Calculated properties

Within HISS, F_O in amorphous Ga-Zn oxide (Ga:Zn = 5:1) (on a threefold O site with Ga neighbors at 1.82, 1.84 and 1.95 Å in the pristine host, Fermi energy at the conduction band edge, with respect to ½F$_{2}$ and ½O$_{2}$) (remark: a learned potential made the glass; not checked against measurements; one site in one model; may include the glass's own relaxation) is found to have a formation energy (charge +1) of 1.02 eV.
CH$_{3}$C_ads on platinum (111) was studied in r²SCAN+rVV10//rev-vdW-DF2 (remark: the same calculation in rev-vdW-DF2 missed its lab check), where its formation energy (against CH4(g) and H2(g)) equals 0.79 eV.
Within RPBE//rev-vdW-DF2, NiI adsorbed on Ni/Si-terminated NiSi(111) (remark: the same calculation in rev-vdW-DF2 missed its lab check) is found to have a formation energy (against Ni(s), HI(g) and H2(g)) of -1.95 eV.
Within RPBE//rev-vdW-DF2, SiCH3 adsorbed on Co/Si-terminated CoSi(100) precovered with 7.7 O per nm² (1.17 nm² cell) (remark: the same calculation in rev-vdW-DF2 missed its lab check on clean surfaces; the surface itself rearranges; the layer rearranges into a lower form than its reference) is found to have a formation energy (against CH4(g), SiH4(g) and H2(g)) of 0.00 eV and a change in adsorption energy from the clean surface (positive if weaker) of -0.21 eV.
Within DFT (r2SCAN), H interstitial near the amorphous Al$_{2}$O$_{3}$/amorphous InGaZn$_{4}$O$_{7}$ interface (2.1 Å into the amorphous InGaZn4O7 from interface 2, bonded to 1 O at charge +1, bonded to 1 O at charge -1, Fermi level at the VBM of amorphous InGaZn4O7, against H2 molecules) (remark: one site in one model; includes a wider rearrangement of the stack; the H stays a proton, with its electrons on the stack's own atoms; not converged with the cell's size; its depth differs with its charge; not checked against measurements) is found to have a formation energy (charge -1) of 2.65 eV.
SiClCH3 adsorbed on Co(0001) was studied in rev-vdW-DF2 (remark: this method missed its lab check), where its formation energy (against CH4(g), SiH4(g), HCl(g) and H2(g)) equals -1.90 eV.
Within HISS, the fluorine-on-oxygen substitutional defect in amorphous indium-gallium-zinc oxide (In:Ga:Zn molar ratio of 3:2:1) (O site, pre-defect bonds 1.86/1.95 Å to Ga and 2.15 Å to In, E$_{F}$ = E$_{C}$, vs. ½F$_{2}$ and ½O$_{2}$) (remark: a learned potential made the glass; not checked against measurements; one site in one model; includes a lasting rearrangement of the glass) is found to have a formation energy (charge +1) of -0.95 eV.
Within optB88-vdW//rev-vdW-DF2, a single H atom bound to the Si-terminated tetragonal MoSi$_{2}$(112) slab already carrying 14.5 O adatoms per nm² (periodic surface cell of 1.24 square nanometres) (remark: the same calculation in rev-vdW-DF2 missed its lab check on clean surfaces; the surface itself rearranges; the layer has a lower arrangement that the search missed; may include a further rebuilding of the surface) is found to have a formation energy (against H2(g)) of -0.68 eV and a change in adsorption energy from the clean surface (positive if weaker) of -0.14 eV.
Hf(NH3)F4 adsorbed on Hf/N-terminated HfN(100) was studied in r²SCAN+rVV10//rev-vdW-DF2 (remark: the same calculation in rev-vdW-DF2 missed its lab check; the program warned about an electronic state), where its formation energy (against Hf(s), HF(g), NH3(g) and H2(g)) equals -11.84 eV.
Within RPBE//rev-vdW-DF2, CH$_{3}$CHCC/CoSi$_{2}$(110) with mixed Co/Si termination (remark: the same calculation in rev-vdW-DF2 missed its lab check) is found to have a formation energy (against CH4(g) and H2(g)) of 5.88 eV.
Ta(CH$_{3}$C(CH$_{2}$)CH$_{3}$)(CH$_{3}$)$_{3}$Cl(ads) on Al$_{3}$Ta(110) (Al termination) was studied in optB88-vdW//rev-vdW-DF2 (remark: the same calculation in rev-vdW-DF2 missed its lab check), where its formation energy (against Ta(s), CH4(g), HCl(g) and H2(g)) equals 3.79 eV.
Within optB88-vdW//rev-vdW-DF2, H* on EtCp-precovered Ir(111) (1.2 EtCp/nm²) (periodic surface cell of 1.61 square nanometres) (remark: the same calculation in rev-vdW-DF2 missed its lab check on clean surfaces) is found to have a formation energy (against H2(g)) of -0.28 eV.
Within hybrid DFT (HSE06), N_O in a-InGaZnO$_{4}$ (cooling rate 3 K/ps) (on a threefold O site with Ga neighbors at 1.89, 1.89 and 1.92 Å in the pristine host, Fermi energy at the conduction band edge, with respect to ½N$_{2}$ and ½O$_{2}$) (remark: a learned potential made the glass; not checked against measurements, and a related check on crystals missed; a single hole may be bound too weakly; one site in one model; includes a lasting rearrangement of the glass) is found to have a formation energy (charge 0) of 4.61 eV.
CH$_{3}$O surface species on an WSi$_{2}$(112) slab (tetragonal, Si-terminated) was studied in RPBE//rev-vdW-DF2 (remark: the same calculation in rev-vdW-DF2 missed its lab check), where its formation energy (against CH4(g), H2O(g) and H2(g)) equals 0.15 eV.
Within optB88-vdW//rev-vdW-DF2, SiHI$_{2}$* on Si-terminated TaSi$_{2}$(10$\bar{1}$2) (remark: the same calculation in rev-vdW-DF2 missed its lab check; some starts fell apart, so it may be short-lived) is found to have a formation energy (against HI(g), SiH4(g) and H2(g)) of -2.59 eV.
Within r²SCAN+rVV10//rev-vdW-DF2, Ti(N(CH3)2)Cp adsorbed on N/Ti-terminated TiN(100) (remark: the same calculation in rev-vdW-DF2 missed its lab check) is found to have a formation energy (against Ti(s), CH4(g), NH3(g) and H2(g)) of 5.50 eV.
Within RPBE//rev-vdW-DF2, BBB/Al$_{3}$Sc(111) with mixed Al/Sc termination (remark: the same calculation in rev-vdW-DF2 missed its lab check) is found to have a formation energy (against BH3(g) and H2(g)) of -0.40 eV.
O-vacancy defect near the interface between SiO$_{2}$ and Si(111) (in a-SiO$_{2}$ 2.5 Å from interface 2, at a site bound to 2 Si, Fermi energy at the Si valence-band edge, against the isolated O$_{2}$ molecule) was studied in DFT (r2SCAN) (remark: one site in one model; a lower state of another sort isn't counted; not checked against measurements), where its formation energy (charge +1) equals 7.80 eV.
SiF* on Si-terminated Mo$_{3}$Si(110) was studied in r²SCAN+rVV10//rev-vdW-DF2 (remark: the same calculation in rev-vdW-DF2 missed its lab check), where its formation energy (against HF(g), SiH4(g) and H2(g)) equals -1.74 eV.
an interstitial O$_{2}$ molecule in a-InGaO with In:Ga = 2:1 (average over void-adjacent sites, E$_{F}$ = E$_{C}$, referenced to gas-phase O$_{2}$) was studied in DD-PBE0 (remark: a learned potential made the glass; not checked against measurements, and a related check on crystals missed; without dispersion), where its formation energy (charge 0) equals 1.56 eV, its formation energy (charge -1) equals 0.35 eV and its formation energy (charge -2) equals -0.36 eV.
CH$_{2}$CH(CH$_{2}$)O_ads on rhodium (211) was studied in optB88-vdW//rev-vdW-DF2 (remark: the same calculation in rev-vdW-DF2 missed its lab check), where its formation energy (against CH4(g), H2O(g) and H2(g)) equals 2.71 eV.
Mo((CH3)3CN) adsorbed on Mo/N-terminated β-Mo2N(001) was studied in optB88-vdW//rev-vdW-DF2 (remark: the same calculation in rev-vdW-DF2 missed its lab check; the program warned about an electronic state), where its formation energy (against Mo(s), CH4(g), NH3(g) and H2(g)) equals 2.90 eV.
Within DD-PBE0, hydrogen interstitial defect in amorphous In-Ga-Zn oxide of metal composition In:Ga:Zn = 2:2:1 (averaged over sites, Fermi level at E$_{C}$, chemical potential from ½H$_{2}$) (remark: a learned potential made the glass; not checked against measurements; some of its traps are shallow in r2SCAN, and may ionise in a larger cell) is found to have a formation energy (charge -1) of 0.23 eV.
Within DD-PBE0, O_i in a-In-Ga-O (In:Ga = 1:2) (ε$_{F}$ at the CBM, chemical potential from ½O$_{2}$, site with a peroxo group for q = 0, binding Ga (1.95 Å) and In (2.18 Å) through one O, and two In (2.14, 2.15 Å) through the other) (remark: a learned potential made the glass; not checked against measurements, and a related check on crystals missed; one site in one model) is found to have a formation energy (charge 0) of 0.57 eV.